- hexagonal CoP6Te2 (space group P-62m, #189): PET-OMat-S (machine-learned potential) (remark: doubtful: it relaxed to a cell whose proportions differ from the given one's by over 8%) lowest zone-center optical phonon frequency (negative if imaginary) -258.3 1/cm
- rhombohedral AlIn2GaO6 (space group R3, #146): PBE lowest zone-center optical phonon frequency (negative if imaginary) 130.9 1/cm
- tetragonal Ti4Ru5Ni (space group P4/mmm, #123): MACE-MPA-0 (machine-learned potential) lowest zone-center optical phonon frequency (negative if imaginary) 64.67 1/cm
- LaHgAl3 (space group I4mm): PBE lowest zone-center optical phonon frequency (negative if imaginary) 42.74 1/cm
- hcp elemental tantalum: r2SCAN lowest zone-center optical phonon frequency (negative if imaginary) -74.72 1/cm
- monoclinic HfZr2N3 (space group P2/m, #10): PBE lowest zone-center optical phonon frequency (negative if imaginary) 107.0 1/cm
- Sc2Ba2CuO6 (space group I4/mmm): MACE-MPA-0 (machine-learned potential) lowest zone-center optical phonon frequency (negative if imaginary) -270.3 1/cm
- wurtzite indium monophosphide: WC lowest zone-center optical phonon frequency (negative if imaginary) 49.70 1/cm
- trigonal CuZn5O6 (space group P3m1, #156): SevenNet-0 (machine-learned potential) lowest zone-center optical phonon frequency (negative if imaginary) 44.01 1/cm
- tetragonal Cs3BrI2 (space group P4/mmm, #123), +1.5% biaxial strain parallel to (001), zero out-of-plane strain: LDA lowest zone-center optical phonon frequency (negative if imaginary) 28.41 1/cm
- trigonal Ta3Mo3Ga2C4 (space group P3m1, #156): PET-OMat-S (machine-learned potential) lowest zone-center optical phonon frequency (negative if imaginary) 50.37 1/cm
- orthorhombic GeSiO4 (space group Cmmm, #65): PBEsol lowest zone-center optical phonon frequency (negative if imaginary) 181.5 1/cm, average high-frequency dielectric constant 3.886
- monoclinic Sc4Y3N7 (space group Cm, #8): PET-OMat-S (machine-learned potential) lowest zone-center optical phonon frequency (negative if imaginary) 90.91 1/cm
- trigonal Al2InGa3As6 (space group P31m, #157), +1.6% biaxial strain parallel to (0001), zero out-of-plane strain: PBEsol lowest zone-center optical phonon frequency (negative if imaginary) 53.89 1/cm
- rhombohedral B2Al2Sb3As (space group R3m, #160): PET-OMAD-S (machine-learned potential) lowest zone-center optical phonon frequency (negative if imaginary) 34.33 1/cm
- copper monobromide, 2D form: PBE lowest zone-center optical phonon frequency (negative if imaginary) 51.97 1/cm
- tetragonal GeSnSTe (space group P4/mmm, #123): PET-OMat-S (machine-learned potential) lowest zone-center optical phonon frequency (negative if imaginary) -165.6 1/cm
- L12 titanium trialuminide (space group Pm-3m, #221): PBE lowest zone-center optical phonon frequency (negative if imaginary) 252.9 1/cm
- LN-type zinc metatitanate: PBEsol lowest zone-center optical phonon frequency (negative if imaginary) 123.0 1/cm
- rutile tin(IV) oxide (space group P4_2/mnm, #136), -1.5% uniaxial strain parallel to [001]: PBE lowest zone-center optical phonon frequency (negative if imaginary) 106.9 1/cm
- trigonal potassium germanium fluoride: MACE-MPA-0 (machine-learned potential) lowest zone-center optical phonon frequency (negative if imaginary) 57.09 1/cm
- rhombohedral KYF2I2 (space group R3m, #160): PBE+D3(BJ) lowest zone-center optical phonon frequency (negative if imaginary) 31.49 1/cm
- trigonal Cd2SeTe (space group P3m1, #156), (0001) plane strained biaxially by +3%: PBE lowest zone-center optical phonon frequency (negative if imaginary) 27.82 1/cm
- indium mononitride: r2SCAN lowest zone-center optical phonon frequency (negative if imaginary) 86.88 1/cm
- trigonal In2GaN3 (space group P-3m1, #164), (10-10) plane strained biaxially by +1.5%: LDA lowest zone-center optical phonon frequency (negative if imaginary) -48.84 1/cm
- monoclinic VFe5Sn2Ge2 (space group Cm, #8): MACE-MPA-0 (machine-learned potential) lowest zone-center optical phonon frequency (negative if imaginary) 70.05 1/cm
- TaW2 (space group Fmmm), -0.75% biaxial strain in the (001) plane: r2SCAN lowest zone-center optical phonon frequency (negative if imaginary) 119.4 1/cm
- trigonal lanthanum yttriate (space group P-3m1, #164): PBEsol lowest zone-center optical phonon frequency (negative if imaginary) 72.21 1/cm, average high-frequency dielectric constant 4.717, static refractive index n(0) averaged over directions 2.172, signed birefringence (nε − nω) -0.034
- titanium disulphide, 2D form: PBEsol lowest zone-center optical phonon frequency (negative if imaginary) 178.6 1/cm
- monoclinic Zn2SbAsO7 (space group C2/m, #12): SevenNet-l3i5 (machine-learned potential) lowest zone-center optical phonon frequency (negative if imaginary) 30.11 1/cm
- rhombohedral In3AlAs3Bi (space group R3m, #160): PET-OMat-S (machine-learned potential) lowest zone-center optical phonon frequency (negative if imaginary) 13.73 1/cm
- CdCl2 (space group R-3m): PBE+D3(BJ) lowest zone-center optical phonon frequency (negative if imaginary) 126.6 1/cm, average high-frequency dielectric constant 3.470, static refractive index n(0) averaged over directions 1.863, signed birefringence (nε − nω) -0.164 [measured: refractive index = 1.85 (at 589 nm, middle principal value)]